Calculations on the (102) surface of Li2MgNi2CuAs3 [Amm2] (no spin) with r2SCAN yield a surface energy γ of 0.9 J/m^2.
Calculations on the (11-20) surface of Bi3Zn2Ta3O14 [R-3m] with r2SCAN yield a surface energy γ of 0.8 J/m^2.
With r2SCAN, we obtain for the (100) surface of BaCN2 [I4/mcm] a surface energy γ of 0.6 J/m^2.
With r2SCAN, we obtain for the (1 0 2) surface plane of LiCoP [Pnma, no. 62] (non-spin-polarized) a surface energy γ of 1.3 J/m^2.